Simulation summary

Task: estimate the MACE-MPA-0 (machine-learned potential) result for V_{P}⁰ in wurtzite gallium(III) phosphide (36-atom cell, Ga-rich).
Answer: defect formation energy 1.88 eV

Task: estimate the PET-OMat-S (machine-learned potential) result for Pt_{Mg}⁰ in MgPtO2 (R-3m, no. 166) (28-atom cell, from the pure elements).
Answer: defect formation energy 2.78 eV

Q: What does PBE give for S_{Ni}⁰ in H2NiSO5 (C2/c, no. 15) (36-atom cell, from the pure elements)?
A: The defect formation energy is 4.15 eV.

Task: estimate the PBEsol result for Ti_{i}⁰ in tetragonal barium titanium oxide (P4mm, no. 99) (under -1% of biaxial strain in the (001) plane, 40-atom cell, from the pure elements) (remark: doubtful: it includes the strain energy of another functional's geometry).
Answer: defect formation energy 3.16 eV